[RPBE//rev-vdW-DF2] the reaction Si2Cl6* → 2 SiCl3* on Si-terminated PtSi(011) (axes b < a < c) (remark: not checked against measurements): ΔE of reaction with adsorbates at infinite separation = -1.48 eV
[LAK on r2SCAN geometries] a-InGaZnO4, In atom (bonded to 6 O; 2.61 Å from the defect) at interstitial H (charge +1; as a hydroxyl; nearest metals Ga at 2.4 Å, Ga at 2.5 Å, In at 2.5 Å, In at 2.6 Å and Zn at 3.3 Å) (remark: such values missed their lab check, which had only other elements; a learned potential made the glass): ¹¹⁵In NMR quadrupolar coupling parameter C_Q = -83 MHz
[LAK on r2SCAN geometries] amorphous phase of In-Ga-Zn-O with 2:1:3 cation stoichiometry, Zn atom (neighbours O at 1.92, 1.95, 1.96 and 2.03 Å; nearest metal Zn at 2.87 Å; 4.13 Å from the defect) at an O vacancy (charge +1; the missing O was bonded to 1 In and 2 Zn; nearest metals Zn at 1.5 Å, In at 2.0 Å, Zn at 2.6 Å, Zn at 3.3 Å and Zn at 3.4 Å) (remark: not checked against measurements; a learned potential made the glass; it may ionize in a larger cell; the isotropic part lacks core polarization; this form is never the stable one in HSE06): isotropic part of the ⁶⁷Zn hyperfine interaction = 27.0 MHz, smallest-magnitude principal value of the ⁶⁷Zn hyperfine tensor = 24.8 MHz, intermediate-magnitude principal value of the ⁶⁷Zn hyperfine tensor = 25.8 MHz, ⁶⁷Zn hyperfine principal value (largest in magnitude) = 30.2 MHz
[rev-vdW-DF2] SiCl2CH3* → SiClCH3* + Cl* on Si-terminated TiSi(210) (b < c < a) (remark: not checked against measurements): ΔE of reaction with adsorbates at infinite separation = 0.02 eV
[ωB97M-V//ωB97X-D3(BJ)] gaseous SiMe(OEt)2, name: diethoxo(methyl)silicon (remark: not checked against measurements): ionization energy without geometry relaxation = 7.13 eV, adiabatic ionisation energy = 5.62 eV, vertical electron affinity = 0.50 eV, EA (adiabatic) = 1.27 eV, anion vertical detachment energy = 2.00 eV
[ωB97M-V/SMD//B3LYP-D4 with no outer waters] aqueous [Ga(C2H3O2)2(H2O)4]⁺, octahedral, singlet, ligand bound by 2 carboxyl O; ligand, in any protonation state: acetate: IAO net charge q(Ga) = 1.34 e, mean intrinsic atomic orbital charge per acetate ligand = -0.53 e, mean net charge per inner-sphere water molecule in the intrinsic atomic orbital basis = 0.18 e, max q_IAO(H) = 0.447 e
[HSE06 ΔSCF on r2SCAN geometries] rutile GeO2 (P4_2/mnm, tetragonal), nitrogen-arsenic pair (N_{O}–As_{Ge}), charge 0, atom: As with 1 N at 1.78 Å and 5 O at 1.85 to 1.90 Å, part of the defect (remark: such values missed their lab check): As 3d XPS chemical shift vs. As on the Ge site (q = +1) = -0.88 eV
[r2SCAN+rVV10] Si(111), with one H on each top Si atom, after replacing 5.2 H per nm² by Cl, removal of one surface atom as SiCl4(g), 1.15 nm² cell (remark: not checked against measurements; an upper bound): ΔE_removal at the most favorable site found, with any ligands drawn from the surface = 6.58 eV
[r2SCAN + Boltzmann transport with a constant mean free path] Hf2Pt3 (I4/mmm), r2SCAN structure (remark: not checked against measurements; the lattice has imaginary phonons at 295 K in one or more functionals): orbital contribution to the transverse MR ratio (3-axis avg., B·λ = 100 T·nm) = 1.1 %, orbital contribution to the transverse MR ratio (3-axis avg., B·λ = 1000 T·nm) = 36 %, orbital contribution to the longitudinal magnetoresistance at Bλ = 100 T nm, averaged over x, y and z = 0.35 %, orbital contribution to the longitudinal magnetoresistance at Bλ = 1000 T nm, averaged over x, y and z = 11 %
[HSE06 on r2SCAN+rVV10 geometries] La,Gd-codoped m-ZrO2 (P21/c), 3.12% La and 3.12% Gd per cation site, compensating V_O on 1.56% of O sites, 0 GPa, Zr30LaGdO63 quasirandom supercell, single configuration (remark: not checked against measurements): total energy difference with respect to the polar Pca2_1 polymorph = -43.0 meV per formula unit
[transition-state theory on HSE06-D3(BJ)//r2SCAN+rVV10] amorphous TiO2 surface bearing 4.1 OH groups per nm², reaction Ti(NMe2)4 → Ti(NMe2)3* + NMe2* (Ti(NMe2)4 = tetrakis(dimethylamido)titanium), at a gas pressure of 10 Pa, in a 1.46 nm² simulation cell (remark: r2SCAN+rVV10 missed its lab check on sticking probabilities; a higher saddle may lie on the way; one patch of a glass that a learned potential made; with estimated vibrations): log10 of the forward rate constant from the adsorbed state (s⁻¹) at 250 °C = 11.7
[r2SCAN+rVV10] free-standing (111) slab of polar orthorhombic (Pca21) Hf0.5Zr0.5O2 with 2 cation layers, alternating hafnium and zirconium planes, polar c axis, lattice relaxed in the film plane, areas taken as cut, both faces bare and named by the polarization as cut (remark: not checked against measurements; the film left that phase as it relaxed, and what it became depends on the search): effective coordination number CN_eff for cation plane 1, starting from the surface with positive polarization charge = 6.7, effective coordination number CN_eff for cation plane 2, starting from the surface with positive polarization charge = 6.6
[DD-PBE0] self-trapped holes (a peroxide at charge +2) in amorphous In-Ga-Zn oxide (In:Ga:Zn = 5:1:3), on atoms within a few Å of an O site at the top of the valence band, originally bonded to Zn at 2.00 Å, In at 2.09 Å, In at 2.14 Å (remark: a learned potential made the glass; not checked against measurements, and a related check on crystals missed; a single hole may be bound too weakly; one site in one model): correlation energy U including structural relaxation = -0.67 eV
[HSE06 (relaxed in HSE06)] H_i in a-In-Ga-Zn-O (In:Ga:Zn = 2:2:1), N = 168 atoms, sample 1, EF − E_CBM = 0, with respect to ½H2 (remark: a learned potential made the glass; the activation energy is too high, to judge by measurements): formation plus migration energy for long-range diffusion, from the lowest-energy site, charge state +1 = 0.32 eV
[G0W0@r2SCAN + r2SCAN relaxation energies] MgO, selenium-on-oxygen substitution (remark: the host's gap may be too narrow; not converged with the cell's size; not checked against measurements): (+/0) charge transition level above the VBM = 1.48 eV
[DD-r2SCAN] 4H-SiC, indium-on-silicon substitution, at the h site of Si, total magnetic moment 1 μ_B for q = 0 and 0 μ_B for q = -1 (remark: such values missed their lab check): luminescence band width at 0 K for capture of an electron by the defect with charge 0 = 0.39 eV
[HSE] H at an interstitial site in a-In2O3, N = 180 atoms, sample 3, EF − E_CBM = 0, with respect to ½H2 (remark: a learned potential made the glass; the activation energy is too high, to judge by measurements): formation plus migration energy for long-range diffusion, from the lowest-energy site, charge state +1 = -0.34 eV
[rev-vdW-DF2] elementary step NbBr5* + * → NbBr4* + Br* on NbSi2(10-12) with Si termination (remark: it probably has a faster way to split): d(Nb–Br) at the transition state for the bond being cleaved = 3.16 Å, abs(ν_imag) at the TS, rigid slab = 92 1/cm, net Bader charge of the adsorbate at the transition state = -1.19 e, ΔZPE‡ (forward) = -0.01 eV
[HSE] wurtzite AlN with Zn on 8.33% of the cation sites and O on 8.33% of the anion sites, 0 GPa, Al44Zn4N44O4 quasirandom supercell, single configuration (remark: not checked against measurements): cell length a = 3.115 Å, lattice constant c = 4.988 Å
[r2SCAN+rVV10] bare tetragonal SrTiO3(001), SrO-ended, etch step *OH + *OH → *O + H2O(g) (H2O forming from OH and a neighbouring OH; once the site has reacted with 2 HF), 1.21 nm² cell (remark: the initial surface may have a lower form): change in zero-point energy from initial state to transition state = -0.04 eV, ZPE correction to the reaction energy with products fully separated = -0.12 eV
[PBE0-D3(BJ)//ωB97X-D3(BJ)] dissociative electron capture by gaseous TiCl2(NH2)2 to give TiCl(NH2)2 + Cl⁻ (remark: not checked against measurements): thermodynamic threshold (T = 0 K) = 0.68 eV
[r2SCAN+rVV10 on r2SCAN geometries] an extra In atom in amorphous SiO2 with one OH group to six Si, charge 0, mean over cells' lowest sites (remark: not checked against measurements; the glass is a bond-switching model): incorporation energy with respect to bulk In = 1.79 eV, incorporation energy relative to an isolated In atom = -0.85 eV
[ωB97M(2)//PBE0-D3(BJ)] gas-phase reaction Sn(iBu)Cl3 → SnHCl3 + Me2C=CH2 (remark: not checked against measurements): ΔH(298 K) of reaction = 120.8 kJ/mol
[HSE06 on r2SCAN+rVV10 geometries] planar-constrained hexagonal h-GaN with 16.7% of the cations replaced by Y, epitaxially strained to the (0001) plane of the wurtzite phase at -3% biaxial strain, single Ga40Y8N48 SQS (remark: not checked against measurements): valence band maximum relative to that of the wurtzite film, aligned at the anions = 0.28 eV, lowest unoccupied eigenvalue with the wurtzite film's set to zero (anion alignment) = -0.59 eV
[PBE0-D3(BJ)//ωB97X-D3(BJ)] bond scission in a free RuH(CO)3 molecule to form RuH(CO)2 and CO (remark: not checked against measurements): bond strength (BDE, 0 K) = 1.72 eV
[RPBE on r2SCAN geometries] WN (Pm-3m, cubic), copper interstitial (remark: not checked against measurements): E_sol(Cu) vs. bulk Cu = 2.67 eV
[r2SCAN + Boltzmann transport with a constant relaxation time] Pt9Cu3B5 (P-62m, hexagonal), DFT-r2SCAN optimised crystal structure (remark: this method missed its lab check on Hall coefficients for a constant mean free path; the mean Hall coefficient's sign depends on the scattering that is assumed; so anisotropic that a polycrystal's value can lie far from the mean): ordinary Hall coefficient for B ∥ a and ωcτ ≪ 1 at 295 K (RH < 0 for electrons) = -0.811 ×10⁻¹⁰ m³/C, ordinary weak-field Hall coefficient at 295 K with the field along the c axis (negative for electron-like carriers) = 4.62 ×10⁻¹⁰ m³/C, direction-averaged ordinary low-field Hall coefficient RH at 295 K (negative for electrons) = 0.999 ×10⁻¹⁰ m³/C
[DD-RSH-CAM] cubic Sc2O3, arsenic-on-oxygen substitution (remark: the host's gap may be too wide; this method missed its lab check): (3+/+) charge transition level above the VBM = 3.55 eV, (3+/+) charge transition level below the CBM = 3.72 eV, (+/-) charge transition level above the VBM = 4.52 eV, (+/-) charge transition level below the CBM = 2.76 eV
[r2SCAN ΔSCF on r2SCAN+rVV10 geometries] adsorbate-free CoSi2(111) cut to expose an intact Si-Co-Si sandwich layer, Si atom (in C8H21N2Si; bonded to H and 2 N, and to Co of the surface) of reacted SiH2(NHtBu)2 (split into C8H21N2Si (on Co and Si) and H (on Co and Si)), 0.91 nm⁻² coverage (remark: its lab check passed, but had no case like this; other products may be lower): Si 2p3/2 core-electron binding energy (CEBE) from EF on a scale anchored to one measured line = 100.30 eV, EB(Si 2p3/2) − EB(substrate Si 2p3/2) = 0.91 eV, Si 2p3/2 BE shift from the substrate line (initial-state part only) = 0.11 eV, final-state term of ΔEB(Si 2p3/2) relative to the substrate peak = 0.80 eV
[r2SCAN+rVV10] α-cristobalite SiO2(101) with 4.9 Si-H per nm², etch step (*O)3SiH + HF(g) + H2O(g) → (*O)3SiF + H2(g) + H2O(g) (HF replacing H, with H2O as the proton's relay), cell area 1.63 nm²: net charge on the reacting F atom at the transition state from Hirshfeld population analysis = -0.20 e, net charge on the reacting O atom at the transition state from Hirshfeld population analysis = -0.11 e, vacuum-aligned highest occupied level of the product slab, free of gaseous products = -8.30 eV, lowest unoccupied orbital energy ε_LUMO of the slab relative to E_vac (post-step, any volatile product removed) = -0.94 eV, outward dipole difference per cell, μ_final − μ_initial, between the surfaces after and before the step, with any gaseous product desorbed = -0.16 e Å
[ωB97M-V//ωB97X-D3(BJ)] loss of H⁻ from gaseous AlH(NCO)⁻ to give Al(NCO) (remark: not checked against measurements): E_diss at 0 K = 2.34 eV
[a collision-limit estimate on PBE0-D3(BJ)] gas-phase reaction Mg(NHtBu)2 → Mg(NHtBu) + NHtBu (remark: not checked against measurements): log₁₀ of the upper-bound high-pressure-limit rate coefficient in s⁻¹ at 200 °C = -14.0, log₁₀ of the upper-bound high-pressure-limit rate coefficient in s⁻¹ at 300 °C = -8.0, log₁₀ of the upper-bound high-pressure-limit rate coefficient in s⁻¹ at 400 °C = -3.9